| crystal | symmetry | case | method | remark | result |
|---|---|---|---|---|---|
| (CH3)3CNH2* → (CH3)3CNH* + H* on W(110) | - | - | harmonic transition-state theory on rev-vdW-DF2 | this method missed its lab check on barriers | lg(k_fwd/s⁻¹) at 200 °C 6.1; lg(k_fwd/s⁻¹) at 300 °C 7.3; lg(k_fwd/s⁻¹) at 400 °C 8.1; log₁₀(k_−1/s⁻¹), reverse step, per site with θ = 1 for each reacting adsorbate, T = 300 °C -1.1; log10 of the reactive uptake coefficient per gas-surface collision at T = 300 °C 0.0 |
| Cu at the Σ7 (321) symmetric tilt boundary with a [-111] tilt axis in fcc aluminum | - | solute concentration per unit boundary area: 0.84 nm⁻² | DFT-PBEsol | the same calculation in r2SCAN missed its lab check | energy change on moving the solute from its most stable bulk Al site to the most stable segregation site (negative if bound) -0.43 eV |
| the gas-phase reaction PH2I → PH2 + I | - | - | ωB97M-V//PBE0-D3(BJ) | - | ΔH_diss(298 K) of the bond 204.5 kJ mol⁻¹; Δ_rG (298 K, 1 bar) 169 kJ mol⁻¹; Δ_rG (500 K, 1 bar) 145 kJ mol⁻¹; Δ_rG (700 K, 1 bar) 121 kJ mol⁻¹ |
| Mg dopant on the Al sublattice at the (10-10)-plane 180° domain wall in wurtzite AlN | - | zigzag inversion domain wall IDB*, defect charge -1, one defect in every 93 Å² of wall plane | PBEsol on r²SCAN+rVV10 geometries | not checked against measurements; uncorrected for its images' field, which can attract the wall | energy of attraction between the defect and the domain wall (negative if they repel) 0.085 eV; energy difference between the two domains (absolute value) 0.000 eV |
| a-Si3N4 surface bearing 4.3 NH2 groups and 4.3 NH groups per nm² | - | reaction Mo(CO)6 → MoC6O6(NH2)* (in which the surface's Si-N bond parts, with what it took from the surface in brackets) at a full inhibitor layer of butanal (bound by butanal → C4H8O*; 0.9 per nm²), 1.16 nm² surface unit cell | ωB97M-V//r²SCAN+rVV10 | not checked against measurements; from a constrained structure, not a true saddle; its edge-sharing tetrahedra may be unusually reactive; one patch of a glass that a learned potential made; the slab has a lower form | saddle-point energy relative to the isolated reactants 1.21 eV; activation barrier relative to the adsorbed state 1.87 eV; transition-state energy difference between the inhibited and uninhibited surfaces (inhibited − uninhibited, each at its best site) 0.04 eV |
| gaseous AlMe2(GeH3) | - | name: (germyl)dimethylaluminium | ωB97X-D3(BJ) | - | Al Hirshfeld charge 0.51 e; Hirshfeld charge on each CH3 ligand -0.18 e; Hirshfeld charge on the germyl ligand -0.15 e |
| CH3C* dissociation into CH3* and C* on Ru(0001) | - | - | harmonic transition-state theory on r²SCAN+rVV10//rev-vdW-DF2 | the same calculation in rev-vdW-DF2 missed its lab check on barriers; a stray imaginary mode, so a lower structure may lie near | lg(k_fwd/s⁻¹) at 200 °C -1.8; lg(k_fwd/s⁻¹) at 300 °C 0.8; lg(k_fwd/s⁻¹) at 400 °C 2.6; log₁₀(k_−1/s⁻¹), reverse step, per site with θ = 1 for each reacting adsorbate, T = 300 °C 1.8 |
| amorphous Si2N2O surface with 1.7 NH2/nm², 3.4 OH/nm² and 3.4 NH/nm² | - | etch step (*NH)(*O)SiF2 + HCl(g) → (*O)SiClF2···*NH2 (HCl adding across the Si-N back bond; once the site has reacted with 1 HF), at the Si initially coordinated to two F (1.58, 1.60 Å), one O (1.62 Å) and one N (1.68 Å), 1.18 nm² surface cell | transition-state theory on rev-vdW-DF2//r²SCAN+rVV10 | r2SCAN+rVV10 missed its lab check on barriers; a higher saddle may lie on the way; a lower path may exist; its edge-sharing tetrahedra may be unusually reactive; one patch of a glass that a learned potential made; one site of one small amorphous model; other bonds change too; the saddle covers only a later part of the step; the surface is metastable, as it has a lower form | log10 of the rate of passage through the TS in s⁻¹ per free site from the gas-phase reactant at 1 Torr and 25 °C 2.2; log10 of the rate of passage through the TS in s⁻¹ per free site from the gas-phase reactant at 1 Torr and 250 °C 2.0; log10 of the rate of passage through the TS in s⁻¹ per free site from the gas-phase reactant at 1 Torr and 600 °C 2.0; log₁₀ k at 25 °C (barrier crossing from the start of the path, k in s⁻¹) 1.0; log₁₀ k at 250 °C (barrier crossing from the start of the path, k in s⁻¹) 5.8; log₁₀ k at 600 °C (barrier crossing from the start of the path, k in s⁻¹) 8.4 |
| α-quartz SiO2 | P3221 | Re on Si's site, charge -1, spin 2, about C2 symmetry, nucleus: O with 2 Si at 1.60 to 1.62 Å, 4.04 Å from the atom with the most spin, mean of 2 alike | DFT-HSE06 | the ground state is unsure | ¹⁷O principal hyperfine coupling constant (smallest in magnitude) -0.61 MHz; ¹⁷O HFC principal value A_ii (second largest in magnitude) -0.65 MHz; largest-magnitude principal value of the ¹⁷O hyperfine tensor -1.32 MHz; core-polarization contribution to the ¹⁷O isotropic hyperfine coupling constant 0.07 MHz |
| the Σ3 (331)/(5 5 11)[1-10] asymmetric tilt grain boundary in fcc Rh | - | - | RPBE | not checked against measurements | W_sep 3.65 J/m^2 |
| gaseous PtH2 | - | name: platinum dihydride | ωB97X-D3(BJ) | - | harmonic wavenumber of normal mode 1 of 3 in order of increasing frequency 806 cm^-1; harmonic wavenumber of normal mode 2 of 3 in order of increasing frequency 2442 cm^-1; harmonic wavenumber of normal mode 3 of 3 in order of increasing frequency 2497 cm^-1 |
| zero-bias MIM junction of FE ZrO2(001) (Pca2_1) with Rh(111) on both sides | - | 8-cation-layer monodomain film, abrupt interfaces, face-centered cubic rhodium strained to match, cubic fluorite as the polarization reference | r²SCAN+rVV10 | not checked against measurements | normalized out-of-plane polarization P/P_bulk in the middle of the film 113 % |
| diamond cubic elemental silicon | Fd-3m | nearest-neighbor Ga_{Si}–v_{Si} pair, charge -1, spin 1, about C3v symmetry, nucleus: Si with 4 Si at 2.36 to 2.37 Å, 3.98 Å from the atom with the most spin, mean of 3 alike | r²SCAN on HSE06 geometries | the isotropic part lacks core polarization | isotropic hyperfine constant a(²⁹Si) -11.5 MHz; anisotropic ²⁹Si hyperfine constant b (A∥ = a + 2b) -1.65 MHz |
| β-carborundum | - | Ru_{Si}, charge-neutral | HSE06 (partly with r²SCAN force constants) + T-matrix | not checked against measurements; from a small supercell, whose images affect the defect strongly | resonance frequency for phonon scattering 4.5 THz |
| C in place of one Si atom in the top plane of the Si-terminated IrSi(011) surface | - | axes b < a < c | BEEF-vdW on rescaled rev-vdW-DF2 geometries | the same calculation in rev-vdW-DF2 missed its lab check on pure metals | reaction energy for C substitution on the Si site, consuming CH4(g) and producing 2 H2(g) and Si(s) 4.03 eV; segregation energy relative to the equivalent site 4.5 Å below the surface (negative if this site is favored) -1.08 eV |
| InGaZnO4 | P2/m | Cr on Ga's site, Ga and Zn ordered in rows, charge +1, spin 1, about Cs symmetry, nucleus: Zn with 4 O at 1.96 to 2.01 Å, 3.23 Å from the atom with the most spin, mean of 2 alike | r²SCAN on HSE06 geometries | the isotropic part lacks core polarization | a_iso(⁶⁷Zn) 3.81 MHz; ⁶⁷Zn anisotropic hyperfine constant b (A∥ = a + 2b) 0.21 MHz |
| Mo adatom on free-standing 1H-phase MoS2 monolayer with three missing S columns about a single ring | - | at the relaxed adatom position | r²SCAN+rVV10 | this method missed its lab check | magnitude of z relative to the sheet midplane 1.39 Å |
| tetragonal (P42/nmc) Hf0.5Zr0.5O2 with Be on 6.25% of the cation sites and compensating vacancies on 3.12% of the O sites | - | stress-free, one quasi-random Hf15Zr15Be2O62 cell | r²SCAN+rVV10 | not checked against measurements | one third of the trace of the optical dielectric tensor 4.77 |
| electron-induced dipolar dissociation of gaseous CH2ClI into H⁻ and CHClI⁺ | - | - | ωB97M-V//ωB97X-D3(BJ) | not checked against measurements | 0 K thermochemical limit for the reaction 11.30 eV |
| the aqueous reaction HCl + Si(OH)(OSiH3)3 → H2O + SiCl(OSiH3)3 | - | undissociated molecules at 1 mol/L in pure water, no explicit solvent | LC-ωPBE-D3(BJ)/SMD//B3LYP-D4 | checked against only a few measurements | reaction Gibbs energy Δ_rG at 25 °C 7.4 kJ mol⁻¹ |
| interstitial H2 molecule in a-InGaZnO of composition In:Ga:Zn = 10:1:1 | - | averaged over sites lining the voids | HSE06 (relaxed in HSE06) + transition-state theory with r²SCAN prefactors | a learned potential made the glass; not checked against measurements | log10 rate of the lowest-barrier H2 diffusion hop, in s⁻¹, charge state 0, T = 100 °C -1.9; log10 rate of the lowest-barrier H2 diffusion hop, in s⁻¹, charge state 0, T = 250 °C 2.2; log10 rate of the lowest-barrier H2 diffusion hop, in s⁻¹, charge state 0, T = 400 °C 4.4 |
| (100) surface of β-ZrF4 | - | reaction Zr* + F* + HBr(g) → ZrBr* + HF(g) at a top Zr atom (originally bonded to 6 F), surface unit cell of 1.54 nm² | RPBE//r²SCAN+rVV10 | not checked against measurements | ligand-uptake reaction energy 0.42 eV |
| baddeleyite-type hafnium dioxide | - | nearest-neighbor Mg_{Hf}–H_{i} pair, charge 0, spin 1/2, about C1 symmetry, nucleus: Hf with 7 O at 2.06 to 2.17 Å, 2.06 Å from the atom with the most spin | DD-PBE0 on HSE06 geometries | this charge is never the stable one | spin-up minus spin-down electron count in the atom's Voronoi cell -0.017 electrons |
| hydroxylated hexagonal La2O3(0001) at a coverage of 10.0 OH per nm² | - | reaction O-H* + HfCl4 → O-HfCl3* + HCl (first ligand exchange), surface cell area 1.20 nm² | RPBE//r²SCAN+rVV10 | not checked against measurements; other bonds change too | E_ads of the unreacted molecule (negative = bound) -1.84 eV; ΔE_rxn from the separated reactants to the separated products -0.83 eV; reaction energy from separated reactants to adsorbed products, before desorption -1.00 eV; desorption energy E_des (gaseous product) 0.17 eV |
| wurtzite GaN | P63mc | interstitial Rh, net spin 2 μB at charge +1 and 1 μB at charge 0 | DFT-r2SCAN | from an extrapolated curve; such values missed their lab check | Franck–Condon relaxation energy in charge state 0 after a vertical transition from charge state +1 2.03 eV |
| WC (tungsten monocarbide) | P-6m2 | γ-line for a rigid shift of 1/3[2-1-10] on the (01-11) plane | PBEsol on r²SCAN geometries | not checked against measurements | unstable stacking fault energy γ_usf with relaxation only normal to the slip plane 3604 mJ/m² |
| clean RuAl(110) | - | O atom (bonded to C and Si, and to Ru of the surface) of intact adsorbed SiMe3(OMe), at a coverage of 1.00/nm² | PBEsol ΔSCF on r²SCAN+rVV10 geometries | its lab check passed, but had no case like this; at best metastable, as a reacted form is lower | O 1s binding energy (referenced to the Fermi level, calibrated to one measured line) 532.72 eV |
| gas-phase ion-pair formation e⁻ + SbCl2(OEt) → SbCl2⁻ + OEt⁺ (rearranged) + e⁻ | - | - | ωB97M-V//ωB97X-D3(BJ) | not checked against measurements; a ground state's spin is unsure | 0 K thermochemical limit for the reaction 7.44 eV |
| SiH(CF3)(g) dissociating to SiH(g) and CF3(g) | - | - | B2GP-PLYP-D3(BJ)//ωB97X-D3(BJ) | not checked against measurements | BDE at 0 K 2.93 eV |
| gas-phase dissociation AlMe3(CO) → AlMe3 + CO | - | - | CCSD(T)//ωB97X-D3(BJ) | not checked against measurements | BDE at 0 K 0.28 eV |
| amorphous In-Ga-Zn-O (In:Ga:Zn = 1:3:6) | - | Ga atom (with a share of the trapped electrons; neighbours O at 1.89, 1.92 and 1.97 Å; nearest metal Ga at 2.41 Å; 1.69 Å from the defect) at an O vacancy holding one H (charge -1; as H on metal; the missing O was bonded to 1 In, 2 Ga and 1 Zn; nearest metals Ga at 1.7 Å, Ga at 1.7 Å, Zn at 1.9 Å, In at 2.6 Å and Ga at 3.2 Å) | DFT-r2SCAN | such values missed their lab check; a learned potential made the glass; metals trap two of the electrons, and in HSE06 such forms are almost never as stable as charge +1 | C_Q(⁷¹Ga) -20.6 MHz; quadrupolar asymmetry parameter η_Q 0.27 |
| the reaction Mo((CH3)3CN)2(N(CH3)2)(NH)* → Mo((CH3)3CN)2(N(CH3)2)N* + H* on Mo/N-terminated β-Mo2N(001) | - | - | rev-vdW-DF2 | this method puts whole depositions too far uphill; the program warned about an electronic state | reaction energy with each species adsorbed separately 0.12 eV |